Compound & Space group & System & Functional & Remark & Surface energy γ [J m-2] \\
\hline
BaIn6Sn & P4/mmm, no. 123 & (101) facet & DFT-r2SCAN & - & 0.5 \\
BaSr7Ti8O24 & Pm-3m, no. 221 & (310) facet & DFT-r2SCAN & may be polar & 1.4 \\
Ti5VC3 & C2/m, no. 12 & (001) facet & DFT-r2SCAN & - & 2.0 \\
Fe5Ni3 & P4/mmm, no. 123 & (100) facet & DFT-r2SCAN & - & 2.6 \\
ScAl7Ti8N16 & P-1, no. 2 & (301) facet & DFT-r2SCAN & - & 1.5 \\
Ca3Al2N4 & P212121 & (012) surface & DFT-r2SCAN & - & 1.6 \\
ilmenite-type MnGeO3 & R-3, no. 148 & (0001) facet & r2SCAN+rVV10 & - & 1.0 \\
N3S3F3 & R-3, no. 148 & (3-1-21) facet & r2SCAN+rVV10 & - & 0.1 \\
Cs3P2 & C2/c & (010) surface & r2SCAN+rVV10 & - & 0.3 \\
Si2BAs & I-42d, no. 122 & (111) facet & DFT-r2SCAN & may be polar & 1.6 \\
PrMg8Zn4 & I4/mmm, no. 139 & (001) facet & DFT-r2SCAN & - & 1.0 \\
Hf2Ni3Si & P6_3/mmc, no. 194 & (10-10) facet, nonmagnetic calculation & DFT-r2SCAN & - & 2.3 \\
post-perovskite MgGeO3 & Cmcm, no. 63 & (001) facet & r2SCAN+rVV10 & - & 1.4 \\
CaPd4P3 & Pnma, no. 62 & (010) facet & DFT-r2SCAN & - & 0.8 \\
ZrGeTe & P4/nmm & (001) surface & r2SCAN+rVV10 & - & 0.2 \\
D022 VNi3 & I4/mmm, no. 139 & (112) facet, nonmagnetic calculation & DFT-r2SCAN & - & 2.5 \\
Hf2Pd2Au & Cmcm, no. 63 & (110) facet & DFT (LDA) & - & 2.0 \\
Mg4Se3S & R3m, no. 160 & (11-20) facet & r2SCAN+rVV10 & - & 0.7 \\
PbZn16Si7O40 & Cm, no. 8 & (021) facet & DFT-r2SCAN & may be polar & 1.0 \\
CaPd4Si2 & P4_2/mnm, no. 136 & (221) facet & DFT-r2SCAN & - & 1.4 \\
TaMnGe & P-62m & (11-21) surface & DFT-r2SCAN & - & 1.9 \\
Y3ZnN & Pnma & (100) surface & DFT-r2SCAN & - & 1.4 \\
AgZnGaSe3 & I-42d, no. 122 & (106) facet & r2SCAN+rVV10 & - & 0.5 \\
Mn6GeSi & P4/mmm, no. 123 & (112) facet & DFT-r2SCAN & - & 1.6 \\
Ba2SmInSe5 & Cmc21 & (010) surface & r2SCAN+rVV10 & - & 0.5 \\
BaS2 & C2/c, no. 15 & (10-1) facet & r2SCAN+rVV10 & - & 0.4 \\
ZrFeIr & Imma & (031) surface & DFT-r2SCAN & - & 2.6 \\
YNiIn2 & Cmcm, no. 63 & (041) facet, nonmagnetic calculation & DFT-r2SCAN & - & 1.2 \\
Ni5Pt2 & C2/m, no. 12 & (31-1) facet & DFT-r2SCAN & - & 1.9 \\
LuB12 & Fm-3m, no. 225 & (111) facet & r2SCAN+rVV10 & - & 3.4 \\
Nb4CrSi3 & I4/mcm & (110) surface & DFT-r2SCAN & - & 2.4 \\
scheelite-type LiBiF4 & - & (123) facet & r2SCAN+rVV10 & - & 0.6 \\